First-principles data

trigonal GeSi3 (space group #156) by HSE06 hybrid DFT → theoretical lowest direct bandgap 1.381 eV